How well do first-principles methods describe PtF3 (R-3)?

Curie-Weiss temperature: calculated: r2SCAN 56 K | lab: 18 K (LiSbF6 type)
Net moment: calculated: PBE 0 μB/atom; r2SCAN 0.25 μB/atom | lab: 0.2 μB (saturation moment per atom, LiSbF6 type, 4.2 K, magnetization vs 1/H)
Curie temperature: calculated: r2SCAN 48 K | lab: 16 K (LiSbF6 type, magnetization)